Computed values

Formula; Symmetry; Case; Theory; Calculated gap between filled and empty levels [eV]
Ga5InAs6; P3m1; neutral Li at an interstitial site (Li(i)), 36-atom cell; AM05; 0.000
SnGe9Si2; P3m1; Sb at the Sn position (Sb(Sn)), 1 in 4; WC; 0.000
Cu2ZnSnS4; I-4; In at the Zn position (In(Zn)), 1 in 4; vdW-DF2; 0.000
ordered InSb0.5As0.5; P-4m2; Ge at the As position (Ge(As)), under +2% of biaxial strain in the (001) plane, 25% Ge; DFT-PBEsol; 0.000